Calculated properties

hybrid DFT (HSE06) run on Mo1 O6 Rh2 [P4₂/mnm] finished: computed min. direct gap = 0.75 eV, computed Eg (with SOC) = 0.63 eV, computed direct gap Eg,dir with spin-orbit coupling included = 0.71 eV
hybrid DFT (HSE06) run on Br6 Ga2 Sn1 [R3] finished: computed min. direct gap = 3.18 eV, computed Eg (with SOC) = 3.11 eV, computed direct gap Eg,dir with spin-orbit coupling included = 3.11 eV
r2SCAN+U run on inverse spinel CoGa₂O₄ [Imma] finished: computed min. direct gap = 1.70 eV
r2SCAN+rVV10 run on Cl3 I1 Pd1 Tl2 [Amm2] finished: computed min. direct gap = 1.11 eV, computed Eg (with SOC) = 0.71 eV